Calculated properties

Formula	Case	Method	Remark	Smallest bonded Si–Ti distance [angstrom]	Largest bond length d(Si–Ti) [angstrom]	Si–Ta(ads) bond length [angstrom]
bare, unpassivated (001) surface of the C54 polymorph of TiSi$_2$	surface Si atom (bonded to 4 Ti, and to Ta of the adsorbate; 0.1 Å above the adsorbate-free surface's top heavy atom) beside reacted Ta(NMe2)5 (split into C8H24N4Ta (on Si and Ti) and C2H6N (on Ti)), coverage 0.64 per nm²	r²SCAN+rVV10	the thin slab distorts; the surface is metastable, as it has a lower form; other products may be lower	2.62	2.80	2.64